hydroxylated hexagonal La₂O₃(0001) (10.0 OH/nm²), surface O atom (bonded to H and 3 La; donating an H bond to S; 0.7 Å below the adsorbate-free surface's top heavy atom) beside reacted H2S (split into SH (on La) and H (on O)), coverage 0.83 × 10¹⁴ cm⁻² by HSE06 ΔSCF on r²SCAN+rVV10 geometries (remark: its lab check passed, but had no case like this; one of several forms of this termination; the surface is metastable, as it has a lower form; other products may be lower; a little less sure, as it converged slowly) => O 1s binding energy (referenced to the vacuum level of the adsorbate-free surface, calibrated to one measured line) 534.08 eV
Al₃Nb (I4/mmm), sulfur hopping between interstitial positions by r²SCAN+rVV10 on rescaled r²SCAN geometries (remark: not checked against measurements; reaching this path from the most stable site may cost more) => activation energy for migration in the (001) plane neglecting zero-point energy 1.03 eV, energy barrier to diffusion parallel to the (001) plane with zero-point vibrational energy from r2SCAN 1.00 eV